DFT results

CoNi3SiGe3 [Pm] | DFT (PBE) | density of states within about 0.2 eV of the Fermi energy: 0.330 states/eV per atom
orthorhombic Co2CS [Pmn21], -1% (010) biaxial strain | DFT-LDA | density of states within about 0.2 eV of the Fermi energy: 0.742 states/eV per atom